Calculated properties

Task: estimate the B2GP-PLYP-D3(BJ)//ωB97X-D3(BJ) result for the Nb(OH)2⁻ + OH channel of dissociative attachment to Nb(OH)3 in the gas phase (remark: not checked against measurements; a ground state's spin is unsure; spin-contaminated).
Answer: thermochemical threshold energy at 0 K 4.19 eV

Task: estimate the transition-state theory on r2SCAN+rVV10 result for the reaction SiMe3(NEt2) → SiMe3* + NEt2* (SiMe3(NEt2) = (diethylamino)trimethylsilane) on bare W(110) slab (1.13 nm² cell, gas at 10 Pa) (remark: this method missed its lab check on sticking probabilities; with estimated vibrations).
Answer: log10 of the prefactor of the reaction from the adsorbed state in s⁻¹ (250 °C) 10.6 and log10 of the rate constant of the reaction from the adsorbed state in s⁻¹ (250 °C) 5.2

Task: estimate the RPBE//r2SCAN+rVV10 result for the ligand transfer F* + Si(CH3)4 → CH3* + SiF(CH3)3, which hands CH3 to a top Ga atom (originally bonded to 5 F) on five-coordinate site of GaF3(01-12) (2.01 nm² cell) (remark: not checked against measurements).
Answer: adsorption energy before reaction (negative if bound) 0.08 eV, reaction energy (from the separated reactants to the separated products) 0.01 eV, reaction energy (from the separated reactants to the adsorbed products, before desorption) -0.20 eV and desorption energy of the gaseous product 0.21 eV

Q: What does r2SCAN+rVV10 give for a single Mo adatom on Mo(110) with Ru in a quarter of its top layer (remark: this method missed its lab check on metal adatoms; the added element's arrangement is assumed)?
A: The adsorption energy from the free atom (negative if bound) is -4.988 eV.